Q: What does r²SCAN on r²SCAN+rVV10 geometries give for a surface Mo atom (bonded to 10 Mo, and to N of the adsorbate; 0.2 Å above the adsorbate-free surface's top heavy atom; one of 3 alike) beside intact adsorbed Zr(NEtMe)4 on bare Mo(110) (coverage 0.65 per nm²)?
A: The atoms-in-molecules (AIM) charge on Mo in the ground state is 0.11 e, the Bader charge on core-ionised Mo, counting the hole's positive charge is -0.34 e and the range of initial-state Mo 3d5/2 core-level shifts among like atoms (max − min) is 0.06 eV.

Task: estimate the r²SCAN on r²SCAN+rVV10 geometries result for a Mo atom (bonded to 2 O and 2 Cl, and to 2 O of the surface) of intact adsorbed MoO2Cl2 on bare β-Ga2O3(010) (coverage 0.73 per nm²) (remark: the surface is metastable, as it has a lower form; at best metastable, as a reacted form is lower).
Answer: atoms-in-molecules (AIM) charge on Mo in the ground state 2.65 e

Task: estimate the r2SCAN meta-GGA result for a tantalum–hydrogen defect pair (Ta_Mo–H_i) in 2H-MoS2 (2H polytype, at the measured lattice, charge 0, atom: Mo with 1 H at 1.83 Å and 6 S at 2.39 to 2.44 Å, 1.8 Å from the defect).
Answer: QTAIM atomic charge of Mo in the ground state 1.31 e and change in Mo Bader charge relative to the perfect crystal 0.07 e